DFT results

wurtzite gallium mononitride, Mo interstitial (Mo_i), charge +1, spin 1/2, about C3v symmetry, nucleus: Ga with 4 N at 1.82 to 2.20 Å and 1 Mo at 2.30 Å, 2.3 Å from the atom with the most spin, mean of 3 alike | DD-PBE0 on HSE06 geometries (remark: the isotropic part lacks core polarization) | ⁶⁹Ga isotropic hyperfine coupling -64.3 MHz | b(⁶⁹Ga) (axial hf term, A∥ = a + 2b) 2.00 MHz